DFT results

Task: estimate the PET-MAD-S 1.6 (machine-learned potential) result for InN (indium nitride) (F-43m, cubic) (-2.4% biaxial strain in the (001) plane).
Answer: energy relative to the unstrained cell 7.585 meV/atom and mean in-plane stress, positive in tension -3.405 GPa

Task: estimate the GFN1-xTB (tight binding) result for GeSi5N8 (R-3m, rhombohedral) (-1% biaxial strain in the (0001) plane).
Answer: energy relative to the unstrained cell 3.136 meV/atom and mean in-plane stress, positive in tension -5.588 GPa

Task: estimate the SevenNet-0 (machine-learned potential) result for Pt2SbAs (P-6m2, hexagonal) (+1% biaxial strain in the (0001) plane).
Answer: energy relative to the unstrained cell 2.161 meV/atom and mean in-plane stress, positive in tension 1.751 GPa

Task: estimate the PBEsol+D3 result for rock-salt CsF (Fm-3m) (+1% biaxial strain in the (001) plane).
Answer: energy relative to the unstrained cell 0.924 meV/atom and mean in-plane stress, positive in tension 0.593 GPa